ScBr2I in C2/m was studied in HSE06+D3, where its calculated band gap equals 3.68 eV.